First-principles data

The reaction F* + BF2* → BF3 (ligand's removal by a reducing agent's fragment; following BF3 → BF2* + F*; the grafted B is bonded to two Mo of the surface) on Mo(110) surface, no adsorbates or surface termination groups (A = 1.12 nm² per surface cell) was studied in rev-vdW-DF2//r2SCAN+rVV10 (remark: not checked against measurements), where its ΔE_rxn (separated products) equals 0.59 eV, its surface reaction energy excluding product desorption equals -0.05 eV and its energy cost of desorbing the gaseous product from the surface equals 0.64 eV.
The reaction SiMe3(NHSiMe3) → C6H18NSi2* + H* (by C-H scission; SiMe3(NHSiMe3) = hexamethyldisilazane) on bare Ru(0001) (1.01 nm² cell) was studied in r2SCAN+rVV10 (remark: not checked against measurements), where its ΔE_r for forming the adsorbed products from the non-interacting reactants, with the surface annealed equals -2.06 eV.